Computed values

[PET-OMAD-S (machine-learned potential)] Li₂HfS₂Se in C2/m (remark: without LO-TO splitting): highest Γ-point phonon frequency = 431 cm-1
[PET-OMat-S (machine-learned potential)] LiIn₂GaI₄ in P2/m (remark: without LO-TO splitting): highest Γ-point phonon frequency = 138 cm-1
[MACE-MPA-0 (machine-learned potential)] HgZn₆Te₇ in I4̄m2 (remark: without LO-TO splitting): highest Γ-point phonon frequency = 178 cm-1
[PET-OMat-S (machine-learned potential)] yttrium disulfide (YS₂) in P2₁/c (remark: without LO-TO splitting): highest Γ-point phonon frequency = 367 cm-1
[MACE-MPA-0 (machine-learned potential)] Cu8FeCo in Cmmm (remark: without LO-TO splitting): highest Γ-point phonon frequency = 231 cm-1
[r2SCAN] UCdO₄ in Cmmm (remark: without LO-TO splitting): highest Γ-point phonon frequency = 720 cm-1
[PBEsol] BaCaSn₂O₆ in R32 (remark: without LO-TO splitting): highest Γ-point phonon frequency = 726 cm-1
[PBEsol] MnFe3PtPd in Pmm2 (remark: doubtful; without LO-TO splitting): highest Γ-point phonon frequency = 251 cm-1